## ordered Hf1.5Zr0.5Pd (P4mm)
r2SCAN meta-GGA results
a: 3.275 angstrom
c: 10.84 angstrom
mass density: 11.98 g/cm³
average nearest-neighbor distance: 2.871 angstrom
shortest interatomic distance: 2.848 angstrom